Calculations on the (111) surface of CaLuHf2N4 (P2/m) with r²SCAN yield a surface energy of 1.31 J/m².
With r2SCAN+rVV10, we obtain for the (100) surface of Cd₉Ga₄Te₁₁ (Pmm2) a surface energy of 0.42 J/m².
Calculations on the (112) surface of LaY₂C₆ (C2/m) with r²SCAN yield a surface energy of 0.72 J/m².
Calculations on the (100) surface of Sr₆BiS₂ClF₁₀ (I4mm) with r2SCAN+rVV10 yield a surface energy of 0.74 J/m².
Calculations on the (012) surface of YBi₁₅O₂₄ (Pm) with r²SCAN yield a surface energy of 0.41 J/m².
With r²SCAN, we obtain for the (101) surface of Fe4Ni3Cu (I4/mmm) a surface energy of 2.26 J/m².
With r²SCAN, we obtain for the (311) surface of LiMgCuSn (F-43m) (remark: perhaps lowered by a distortion) a surface energy of 0.53 J/m².
With r²SCAN, we obtain for the (201̄) surface of Hf₃NiGe₃ (C2/m) (no spin) a surface energy of 1.53 J/m².